Calculated properties

When rhombohedral HoTlSe2 (#166) is calculated with HISS, the largest spin moment on one atom is 4.006 μB.

When La3IrPt2 (C2/m) is calculated with PET-MAD-S 1.6 (machine-learned potential), the formation energy is -1.11 eV per atom.

When the monoclinic MgZnSi2O6(110) surface (#15) (12.9 Å film) is calculated with DFT (PBEsol), the ionization energy is 6.99 eV.

When Ca2Cu3AlGe4 (P-4m2) is calculated with PBEsol+D3(BJ), the density of states within about 0.4 eV of the Fermi level is 0.262 states/eV per atom.

When the (100) surface of Mg6AuGa (I4/mmm) (12.3 Å film) is calculated with AM05, the work function is 3.43 eV.

When the tetragonal MgPt5Pd2(100) surface (#139) (9.7 Å film) is calculated with r²SCAN+SOC, the work function is 5.12 eV.

We ran r²SCAN+rVV10 on the orthorhombic CrMoAs2(010) surface (#26) (12.5 Å film) and found that its surface energy is 2.62 J/m².

When Pd substituting for Co (site 3 of 3) in TaCo3 (I4/mmm) (1 in 24) is calculated with DFT (PBEsol) (remark: doubtful: the cells may be in different spin or electronic states, so their differences needn't come from the stated change), the density of states within about 0.4 eV of the Fermi level is 1.153 states/eV per atom and the net spin moment of the cell is 11.29 μB.